Computed values

Formula; Symmetry; Case; measured; Theory; Result
COS; R3m; -; -; HSE06+D3; "computed smallest direct gap 6.373 eV; hole mass (harmonic mean over directions) 4.129 m_e"
C2H4N2Te2; P21/c; on the lattice of C2H4N2Se2; -; HSE06+D3; computed smallest direct gap 1.593 eV
C20H28O4; P-1; -; -; HSE06+D3; computed smallest direct gap 3.908 eV
MgHF; Pmn21; -; -; GW (G₀W₀@PBE); "computed smallest direct gap 8.018 eV; median energy of the optical transitions 12.35 eV"
RhBiSe; P213; +3% biaxial strain in the (111) plane; -; mBJ; computed smallest direct gap 0.717 eV
ZrPt4S7Se3; P3m1; -0.8% biaxial strain in the (0001) plane; -; DFT-HSE06; computed smallest direct gap 1.272 eV
Sn3Br2I4; P-3m1; at 6 GPa; -; DFT-HSE06; computed smallest direct gap 1.793 eV
In4SiS4; Cc; -2% uniaxial strain along [010]; -; DFT-HSE06; computed smallest direct gap 0.946 eV
GaSF; P3m1; -; -; HSE06+D3; "computed smallest direct gap 4.581 eV; hole mass (harmonic mean over directions) 0.546 m_e"
B7NP6; I-4m2; -; -; HSE12s; computed smallest direct gap 1.285 eV
ordered Hg0.6Zn0.4Te; Cm; -; -; DFT-HSE06; computed smallest direct gap 0.682 eV
C6H6IP; P21/m; -1.6% uniaxial strain along [010]; -; HSE06+D3; computed smallest direct gap 3.863 eV
ordered Sn0.8Ge0.2Te; I4/mmm; -1.5% uniaxial strain along [001]; -; DFT-HSE06; computed smallest direct gap 0.213 eV
BaBiSbO6; P312; on the lattice of BaBiAsO6; -; DD-r²SCANH; computed smallest direct gap 5.032 eV
SrTa4O11; P6322; -; -; DFT-r2SCAN; computed smallest direct gap 4.121 eV
zinc-blende ZnS; -; -; band gap 3.54 eV (β, 300 K); DFT-HSE06; "computed smallest direct gap 3.303 eV; energy relative to the P63mc structure -0.47 meV/atom"